Simulation summary

1. InGaSe2, sheet, -0.75% biaxial strain in its plane: PET-MAD-S 1.6+D3(BJ) (machine-learned potential) frequency of the lowest Γ-point optical mode (negative values denote imaginary frequencies) 43.33 1/cm
2. GaIn3Cd2O8 [R-3m], +0.8% biaxial strain parallel to (0001): MACE-MPA-0 (machine-learned potential) E(ε) − E(0) 1.325 meV atom⁻¹, mean biaxial stress (tension positive) 1.903 GPa